We ran r²SCAN on Sn2Sr6Ge (P-62m, #189) and found that its 4p-projected electron count per Ge site in the occupied bands is 4.4 and its normalized first moment of the occupied Ge 4p projected density of states about EF is -1.66 eV.

We ran r2SCAN+U on CaV3O13P3 (P21, #4) and found that its 3d-projected electron count per V site in the occupied bands is 3.1, its occupied V 3d band center relative to the valence band maximum is -2.73 eV, its 3p-projected electron count per P site in the occupied bands is 1.0, its occupied P 3p band center relative to the valence band maximum is -7.37 eV, its 2p-projected electron count per O site in the occupied bands is 5.1 and its occupied O 2p band center relative to the valence band maximum is -5.07 eV.

We ran r²SCAN on Zn2GeF6 (P-31m, #162) and found that its 3d-projected electron count per Zn site in the occupied bands is 10, its occupied Zn 3d band center relative to the valence band maximum is -4.35 eV, its 4s-projected electron count per Ge site in the occupied bands is 1.9, its occupied Ge 4s band center relative to the valence band maximum is -4.41 eV, its 4p-projected electron count per Ge site in the occupied bands is 0.7 and its occupied Ge 4p band center relative to the valence band maximum is -4.87 eV.

We ran r2SCAN+U on VBiSbO6 (C2/c, #15) and found that its 6s-projected electron count per Bi site in the occupied bands is 1.8, its occupied Bi 6s band center relative to the valence band maximum is -9.22 eV, its 6p-projected electron count per Bi site in the occupied bands is 1.2, its occupied Bi 6p band center relative to the valence band maximum is -5.11 eV, its 3d-projected electron count per V site in the occupied bands is 2.9 and its occupied V 3d band center relative to the valence band maximum is -3.68 eV.

When NaLa2AlS5 (Cmc21) is calculated with r²SCAN, the 5d-projected electron count per La site in the occupied bands is 1.7, the 4f-projected electron count per La site in the occupied bands is 0.2, the occupied La 4f band center relative to the valence band maximum is -1.37 eV, the 3p-projected electron count per Al site in the occupied bands is 1.6, the 3p-projected electron count per S site in the occupied bands is 4.8 and the occupied S 3p band center relative to the valence band maximum is -1.96 eV.

When Cs7SbH2Br2 (Imm2, #44) is calculated with r2SCAN+rVV10, the 5p-projected electron count per Cs site in the occupied bands is 6.0, the occupied Cs 5p band center relative to the valence band maximum is -10.10 eV, the 5s-projected electron count per Sb site in the occupied bands is 1.8, the occupied Sb 5s band center relative to the valence band maximum is -7.20 eV, the 5p-projected electron count per Sb site in the occupied bands is 4.7 and the occupied Sb 5p band center relative to the valence band maximum is -0.36 eV.

When La5Si3N (I4/mcm, #140) is calculated with r²SCAN, the 5d-projected electron count per La site in the occupied bands is 1.9, the normalized first moment of the occupied La 5d projected density of states about EF is -2.11 eV, the 4f-projected electron count per La site in the occupied bands is 0.2, the normalized first moment of the occupied La 4f projected density of states about EF is -1.85 eV, the 3p-projected electron count per Si site in the occupied bands is 3.0 and the normalized first moment of the occupied Si 3p projected density of states about EF is -1.84 eV.

We ran r2SCAN+rVV10 on C15H11NOS2 (P-1, #2) and found that its 2p-projected electron count per C site in the occupied bands is 2.8, its occupied C 2p band center relative to the valence band maximum is -4.61 eV, its 1s-projected electron count per H site in the occupied bands is 0.7, its occupied H 1s band center relative to the valence band maximum is -5.32 eV, its 2p-projected electron count per O site in the occupied bands is 4.5 and its occupied O 2p band center relative to the valence band maximum is -3.82 eV.

When Mg3AgSe4 (Pm-3m, #221) is calculated with r²SCAN, the 4d-projected electron count per Ag site in the occupied bands is 9.7, the normalized first moment of the occupied Ag 4d projected density of states about EF is -4.30 eV, the 4p-projected electron count per Se site in the occupied bands is 5.2 and the normalized first moment of the occupied Se 4p projected density of states about EF is -2.75 eV.

We ran r2SCAN+U on ZnV3O8 (Iba2) and found that its 3d-projected electron count per Zn site in the occupied bands is 9.9, its occupied Zn 3d band center relative to the valence band maximum is -5.29 eV, its 3d-projected electron count per V site in the occupied bands is 2.9, its occupied V 3d band center relative to the valence band maximum is -4.28 eV, its 2p-projected electron count per O site in the occupied bands is 4.8 and its occupied O 2p band center relative to the valence band maximum is -3.79 eV.

When PdRhNiTa (Pmmm, #47) is calculated with r²SCAN, the 5d-projected electron count per Ta site in the occupied bands is 3.8, the normalized first moment of the occupied Ta 5d projected density of states about EF is -4.05 eV, the 3d-projected electron count per Ni site in the occupied bands is 8.8, the normalized first moment of the occupied Ni 3d projected density of states about EF is -2.29 eV, the 4d-projected electron count per Rh site in the occupied bands is 8.3 and the normalized first moment of the occupied Rh 4d projected density of states about EF is -3.65 eV.

We ran r2SCAN+rVV10 on InPbSe2 (Cm, #8) and found that its 6s-projected electron count per Pb site in the occupied bands is 1.9, its occupied Pb 6s band center relative to the valence band maximum is -7.77 eV, its 6p-projected electron count per Pb site in the occupied bands is 1.7, its 5s-projected electron count per In site in the occupied bands is 1.2, its occupied In 5s band center relative to the valence band maximum is -5.39 eV and its 5p-projected electron count per In site in the occupied bands is 1.5.

We ran r²SCAN on InAc2SbO7 (Imma, #74) and found that its 5s-projected electron count per In site in the occupied bands is 0.5, its occupied In 5s band center relative to the valence band maximum is -4.36 eV, its 5p-projected electron count per In site in the occupied bands is 0.7, its occupied In 5p band center relative to the valence band maximum is -2.71 eV, its 6d-projected electron count per Ac site in the occupied bands is 1.0 and its occupied Ac 6d band center relative to the valence band maximum is -2.38 eV.

We ran r²SCAN on Ca4Cu3In (Pmm2) and found that its 3d-projected electron count per Cu site in the occupied bands is 9.9, its normalized first moment of the occupied Cu 3d projected density of states about EF is -2.94 eV, its 5s-projected electron count per In site in the occupied bands is 1.6, its normalized first moment of the occupied In 5s projected density of states about EF is -5.46 eV, its 5p-projected electron count per In site in the occupied bands is 3.2 and its normalized first moment of the occupied In 5p projected density of states about EF is -1.72 eV.

When SnPt3La (P4mm, #99) is calculated with r²SCAN, the 5d-projected electron count per La site in the occupied bands is 2.1, the normalized first moment of the occupied La 5d projected density of states about EF is -3.25 eV, the 4f-projected electron count per La site in the occupied bands is 0.2, the normalized first moment of the occupied La 4f projected density of states about EF is -2.58 eV, the 5d-projected electron count per Pt site in the occupied bands is 9.0 and the normalized first moment of the occupied Pt 5d projected density of states about EF is -3.40 eV.

We ran r²SCAN on Al2ZnSc (Ama2, #40) and found that its 3d-projected electron count per Sc site in the occupied bands is 2.2, its normalized first moment of the occupied Sc 3d projected density of states about EF is -1.88 eV, its 3d-projected electron count per Zn site in the occupied bands is 9.9, its normalized first moment of the occupied Zn 3d projected density of states about EF is -7.54 eV, its 3p-projected electron count per Al site in the occupied bands is 2.5 and its normalized first moment of the occupied Al 3p projected density of states about EF is -3.45 eV.